Simulation summary

According to PBEsol, Pd3S (Cmcm) (-2% biaxial strain in the (010) plane) has a density of states within about 0.2 eV of the Fermi level of 0.362 states/eV per atom, an energy relative to the unstrained cell of 6.905 meV/atom and a mean in-plane stress, positive in tension of -3.746 GPa.
According to r2SCAN, Mg4SSe3 (Amm2) (+3.6% biaxial strain in (001), no Poisson relaxation) has an electron effective mass of 0.23 electron masses.
According to PET-OMat-S (machine-learned potential), SnZnNa2Te4 (I-4) (remark: without LO-TO splitting) has a highest zone-center phonon of 176 cm⁻¹.
According to PBEsol, InCuSiTe4 (I-4) has a bulk modulus of 31 GPa.
At the LDA level, MoLu6O12 (R-3) (same cell size and shape as Sc6MoO12) shows a calculated band gap of 1.81 eV.
At the r2SCAN+D3(BJ) level, YHCl2 (P63/mmc) (+0.5% [1-100] uniaxial strain) shows a volume of 19.6 Å³ per atom.
At the HSE06 level, cabriite (SnCuPd2) (pressure: 4 GPa) shows a calculated band gap of 0.00 eV.
At the HSE06 level, BaBiLiSSe2 (Cmcm) shows a calculated band gap of 1.95 eV.
According to OFR2, SbTeSe4 (C2/m) (chemically ordered, C2/m) has a density of states within about 0.4 eV of the Fermi level of 0.377 states/eV per atom.
At the HSE06 level, FeNaSb2O6 (R3) (remark: not the ground state) shows a volume of 14.2 Å³ per atom.
According to r2SCAN, D019 InTi3 (under biaxial strain of +0.5% in the (0001) plane) has a density of states within about 0.2 eV of the Fermi level of 0.865 states/eV per atom, an energy relative to the unstrained cell of 0.397 meV/atom and a mean in-plane stress, positive in tension of 1.154 GPa.
According to r2SCAN+D3(BJ), Ta2Se5 (Pmmn) has a calculated band gap of 0.86 eV.